First-principles data

As measured, FePt (P4/mmm) has a band gap of 0 eV (metallic, no gap). When FePt intermetallic (C2/m, No. 12) is calculated with GGA-PBEsol, the calculated bandgap is 0.00 eV.
We ran HISS on SrZn2F6 (P-31m) and found that its CBM effective mass is 0.54 m0.
We ran PET-OMAD-S (machine-learned potential) on the lanthanum yttrium molybdenum nitride LaYMo2N6 (Pm, No. 6) and found that its aggregate shear-wave velocity VS is 2.916 km/s and its elastic Debye temperature θD is 386.7 K.
We ran DFT-LDA on a 2D sheet of Sn2TeS6 (P-31m, No. 162) (1 layer) and found that its calculated bandgap is 1.17 eV.
When a neutral Bi-on-Te antisite (next to 2 Bi and 1 Sb) in a sheet of Bi2Sb2S3Te3 (20-atom cell) is calculated with TASK (remark: doubtful: the moment doesn't fit the electron count, so bands are partly filled on this k-mesh), the net spin magnetisation per cell is 0.556 μB and the largest on-site spin moment is 0.065 μB.
When a (110)-oriented surface of CrCo4 intermetallic (I4/m, No. 87) (7.7 Å film) is calculated with GGA-PBEsol (remark: doubtful), the magnetic moment per atom is 0.85 Bohr magnetons per atom.
When a neutral Ge_Sn center in tin germanide SnGe5 (Pmm2, No. 25) (24-atom cell) is calculated with r²SCAN, the near-Fermi-level density of states (DOS, window half-width ≈ 0.4 eV) is 0.038 states/eV per atom.
We ran r²SCAN on Al4Sb3P (Imma, No. 74) and found that its formation energy is -0.26 eV atom⁻¹.
We ran GAM on Ga substituting for Si (site 2 of 2) in SnSiGe2 (P-4m2) (1 in 6) and found that its calculated E_LUMO − E_HOMO is 0.000 eV.
We ran HSE on the (100) surface of CsClF2 (C2/m) (12.5 Å film) and found that its specific surface energy is 0.07 J/m².
When RuCd6 intermetallic (Fm-3m, No. 225) is calculated with WC, the near-Fermi-level density of states (DOS, window half-width ≈ 0.4 eV) is 0.430 states/eV per atom.
When a neutral Si-on-Ge antisite in GeSi11 (R3) (48-atom cell) is calculated with r²SCAN, the average nearest-neighbor outward relaxation at the defect site is -0.034 Å and the displacement d_max of the most displaced host atom is 0.034 Å.